According to HSE06 hybrid DFT, In3Al2AsSb4 (Imm2) (on the lattice of In3Ga2AsSb4) has a threshold energy for strong absorption (10 per micrometer) of 1.895 eV, a 589 nm reflectivity of 38.53 %, a real refractive index (589 nm) of 4.122, an extinction coefficient k at 589 nm of 0.768, a real refractive index (193 nm) of 0.939 and an extinction coefficient k at 193 nm of 2.367.
According to SevenNet-0 (machine-learned potential), trigonal CaSn$_{2}$Se$_{3}$ (P-3m1, No. 164) has a bulk modulus of 50 GPa.
According to r2SCAN meta-GGA, tetragonal HfFe$_{2}$Pd$_{9}$ (P4/mmm, No. 123) has a net magnetization of 0.75 μB per atom.
According to r2SCAN meta-GGA, orthorhombic Nb$_{3}$Mo$_{2}$Ru (Cmmm, No. 65) ((001) plane strained biaxially by -1.5%) has an a of 4.451 Å, a unit-cell edge length b of 13.39 Å, a lattice constant c of 6.467 Å, a calculated density of 9.856 g/cm³, a mean nearest-neighbour distance of 2.745 Å and a minimum first-shell distance around Ru of 2.745 Å.